{"formula": "methylated amorphous SiO2 (a model of SiOCH), with 2.8 Si-CH3 and 1.4 OH per nm², carrying the product of C-H* + RuO4 → C-(RuO4·H)*", "case": "reaction RuO2(OH)(μ-O)* + H2 → RuHO2(μ-O)* + H2O, 1.45 nm² cell, gas at 10 Pa", "xc": "transition-state theory on HSE06-D3(BJ)//r2SCAN+rVV10", "remark": "not checked against measurements; one patch of a glass that a learned potential made; the slab may have a lower form; with estimated vibrations", "lg(r_net / s⁻¹) per site, competing pathways excluded, T = 150 °C": -13.0, "lg(r_net / s⁻¹) per site, competing pathways excluded, T = 250 °C": -10.0, "lg(r_net / s⁻¹) per site, competing pathways excluded, T = 350 °C": -8.0, "lg(r_net / s⁻¹) per site, competing pathways excluded, T = 450 °C": -6.5}
{"formula": "amorphous Si3N4 with 4.3 NH2 and 4.3 NH per nm²", "case": "reaction N-H* + Ti(NMe2)4 → N-Ti(NMe2)3* + HNMe2 (Ti(NMe2)4 = tetrakis(dimethylamido)titanium) at a full inhibitor layer of acetylacetone (enol) (bound by Hacac + NH2* → C5H7O2* + NH3; 3.4 per nm²), 1.16 nm² cell, gas at 10 Pa", "xc": "transition-state theory on rev-vdW-DF2//r2SCAN+rVV10", "remark": "not checked against measurements; from a constrained structure, not a true saddle; its edge-sharing tetrahedra may be unusually reactive; one patch of a glass that a learned potential made; the final products' energy is unknown; the slab has a lower form; with estimated vibrations", "lg(r_net / s⁻¹) per site, competing pathways excluded, T = 150 °C": -82.6, "lg(r_net / s⁻¹) per site, competing pathways excluded, T = 250 °C": -67.6, "lg(r_net / s⁻¹) per site, competing pathways excluded, T = 350 °C": -57.4}
{"formula": "a-Al2O3 with a surface OH coverage of 7.2 per nm²", "case": "reaction O-H* + Mo(NtBu)2(NMe2)2 → O-Mo(NtBu)2(NMe2)* + HNMe2 (Mo(NtBu)2(NMe2)2 = bis(tert-butylimido)bis(dimethylamido)molybdenum), 2.22 nm² cell, gas at 10 Pa", "xc": "transition-state theory on HSE06-D3(BJ)//r2SCAN+rVV10", "remark": "r2SCAN+rVV10 missed its lab check on sticking probabilities; includes a surface proton's move; no saddle was found; one patch of a glass that a learned potential made; the path is probably at a poor site; the slab has a lower form", "lg(r_net / s⁻¹) per site, competing pathways excluded, T = 150 °C": 3.3, "lg(r_net / s⁻¹) per site, competing pathways excluded, T = 250 °C": 2.8, "lg(r_net / s⁻¹) per site, competing pathways excluded, T = 350 °C": 2.3, "lg(r_net / s⁻¹) per site, competing pathways excluded, T = 450 °C": 2.0}
{"formula": "O-precovered Mo(110) (θ = 0.5 ML, threefold hollows, 2×1 structure)", "case": "reaction RuO4 → RuO3* + O*, 1.12 nm² cell, gas at 10 Pa", "xc": "transition-state theory on rev-vdW-DF2//r2SCAN+rVV10", "remark": "this method missed its lab check on sticking probabilities; a higher saddle may lie on the way; includes a rearrangement of the surface; other bonds change too; the adsorbed molecule has a nearly broken bond; the product can fall back, so it assumes a further step that takes 1 s", "lg(r_net / s⁻¹) per site, competing pathways excluded, T = 150 °C": -3.1, "lg(r_net / s⁻¹) per site, competing pathways excluded, T = 250 °C": -2.4, "lg(r_net / s⁻¹) per site, competing pathways excluded, T = 350 °C": -2.0, "lg(r_net / s⁻¹) per site, competing pathways excluded, T = 450 °C": -1.6}
{"formula": "clean ruthenium (0001) surface", "case": "reaction [C4H9S]* + MoO2Cl2 → Cl* + [C4H9S]MoO2Cl* at a full inhibitor layer of butanethiol (bound by BuSH → C4H9S* + ½ H2; 5.7 per nm²), less one molecule per cell,, 1.57 nm² cell, gas at 10 Pa", "xc": "transition-state theory on optB88-vdW//r2SCAN+rVV10", "remark": "not checked against measurements; from a constrained structure, not a true saddle; the adsorbed precursor is ionized, so this holds only at about one per cell; the separated products may be too high; the top may be a constrained point on the way into the layer; with estimated vibrations", "lg(r_net / s⁻¹) per site, competing pathways excluded, T = 250 °C": -1.1, "lg(r_net / s⁻¹) per site, competing pathways excluded, T = 400 °C": -1.0, "lg(r_net / s⁻¹) per site, competing pathways excluded, T = 550 °C": -0.9}
{"formula": "pristine (100) surface of TiN", "case": "reaction Ru(PhEt)(Et-chd) → Ru(PhEt)* + Et-chd* (Ru(PhEt)(Et-chd) = (1-ethyl-1,4-cyclohexadiene)(ethylbenzene)ruthenium) at a full inhibitor layer of butanal (bound by butanal → C4H7O* + ½ H2; 5.6 per nm²), 1.78 nm² cell, gas at 10 Pa", "xc": "transition-state theory on r2SCAN+rVV10", "remark": "not checked against measurements; from a constrained structure, not a true saddle; its electronic state is in doubt; the final products' energy is unknown; with estimated vibrations", "lg(r_net / s⁻¹) per site, competing pathways excluded, T = 150 °C": -62.5, "lg(r_net / s⁻¹) per site, competing pathways excluded, T = 250 °C": -50.8, "lg(r_net / s⁻¹) per site, competing pathways excluded, T = 350 °C": -42.8}
{"formula": "clean tungsten (110) surface", "case": "reaction [O]* + MoCl5 → Cl* + [O]MoCl4* at a full inhibitor layer of CF3COOH (bound by CF3COOH → C2OF3* + O* + ½ H2; 3.4 per nm²), 1.48 nm² cell, gas at 10 Pa", "xc": "transition-state theory on optB88-vdW//r2SCAN+rVV10", "remark": "not checked against measurements; other bonds change too; the product can fall back, so it assumes a further step that takes 1 s; with estimated vibrations", "lg(r_net / s⁻¹) per site, competing pathways excluded, T = 250 °C": 1.5, "lg(r_net / s⁻¹) per site, competing pathways excluded, T = 400 °C": -2.0, "lg(r_net / s⁻¹) per site, competing pathways excluded, T = 550 °C": -4.1}
{"formula": "bare TiSi2(001) in the C54 phase", "case": "reaction Ru(tmm)(CO)3 → Ru(tmm)(CO)2* + CO* (Ru(tmm)(CO)3 = tricarbonyl(trimethylenemethane)ruthenium) at a full inhibitor layer of trimethoxy(propyl)silane (bound by Si(nPr)(OMe)3 → SiC5H13O2* + CH3O*; 1.3 per nm²), 1.57 nm² cell, gas at 10 Pa", "xc": "transition-state theory on r2SCAN+rVV10", "remark": "not checked against measurements; from a constrained structure, not a true saddle; the inhibitors move aside, over an unknown barrier; the product can fall back, so it assumes a further step that takes 1 s; the slab has a lower form; the top may be a constrained point on the way into the layer; with estimated vibrations", "lg(r_net / s⁻¹) per site, competing pathways excluded, T = 150 °C": 0.6, "lg(r_net / s⁻¹) per site, competing pathways excluded, T = 250 °C": -2.4, "lg(r_net / s⁻¹) per site, competing pathways excluded, T = 350 °C": -4.5}
{"formula": "a-HfO2 with a surface OH coverage of 6.7 per nm²", "case": "reaction Ru(tmm)(CO)3 → Ru(tmm)(CO)2* + CO (Ru(tmm)(CO)3 = tricarbonyl(trimethylenemethane)ruthenium) at a full inhibitor layer of ethanol (bound by EtOH + OH* → C2H5O* + H2O; 5.9 per nm²), less one molecule per cell,, 1.19 nm² cell, gas at 10 Pa", "xc": "transition-state theory on ωB97M-V//r2SCAN+rVV10", "remark": "not checked against measurements; one patch of a glass that a learned potential made; with estimated vibrations", "lg(r_net / s⁻¹) per site, competing pathways excluded, T = 150 °C": -19.3, "lg(r_net / s⁻¹) per site, competing pathways excluded, T = 250 °C": -15.7, "lg(r_net / s⁻¹) per site, competing pathways excluded, T = 350 °C": -13.2}
{"formula": "clean copper (111) surface", "case": "reaction toluidine → C7H8N* + H* (by N-H scission; toluidine = p-toluidine), 0.88 nm² cell, gas at 10 Pa", "xc": "transition-state theory on rev-vdW-DF2//r2SCAN+rVV10", "remark": "this method missed its lab check on sticking probabilities; assumes that the H is carried off", "lg(r_net / s⁻¹) per site, competing pathways excluded, T = 150 °C": -5.2, "lg(r_net / s⁻¹) per site, competing pathways excluded, T = 250 °C": -4.4, "lg(r_net / s⁻¹) per site, competing pathways excluded, T = 350 °C": -3.9, "lg(r_net / s⁻¹) per site, competing pathways excluded, T = 450 °C": -3.4}
{"formula": "amorphous MoO3 with 4.1 OH per nm² (a model of molybdenum's native oxide)", "case": "reaction [C4H9S]* + Hf(NMe2)4 → NMe2* + [C4H9S]Hf(NMe2)3 (Hf(NMe2)4 = tetrakis(dimethylamido)hafnium) at a full inhibitor layer of butanethiol (bound by BuSH + OH* → C4H9S* + H2O; 4.1 per nm²), less one molecule per cell,, 1.46 nm² cell, gas at 10 Pa", "xc": "transition-state theory on r2SCAN+rVV10", "remark": "not checked against measurements; in the adsorbed product the ligand only bridges to the surface; no saddle was found; one patch of a glass that a learned potential made; the products lie above the transition state; with estimated vibrations", "lg(r_net / s⁻¹) per site, competing pathways excluded, T = 150 °C": -5.9, "lg(r_net / s⁻¹) per site, competing pathways excluded, T = 250 °C": -4.1, "lg(r_net / s⁻¹) per site, competing pathways excluded, T = 350 °C": -2.9}
{"formula": "a-TiO2 with a surface OH coverage of 4.1 per nm²", "case": "reaction [C2H5O]* + HfCl4 → Cl* + [C2H5O]HfCl3 at a full inhibitor layer of ethanol (bound by EtOH + OH* → C2H5O* + H2O; 4.1 per nm²), less one molecule per cell,, 1.46 nm² cell, gas at 10 Pa", "xc": "transition-state theory on optB88-vdW//r2SCAN+rVV10", "remark": "not checked against measurements; a higher saddle may lie on the way; in the adsorbed product the ligand only bridges to the surface; no saddle was found; one patch of a glass that a learned potential made; the product can fall back, so it assumes a further step that takes 1 s; the products lie above the transition state; with estimated vibrations", "lg(r_net / s⁻¹) per site, competing pathways excluded, T = 150 °C": -2.0, "lg(r_net / s⁻¹) per site, competing pathways excluded, T = 250 °C": 1.2, "lg(r_net / s⁻¹) per site, competing pathways excluded, T = 350 °C": 3.8}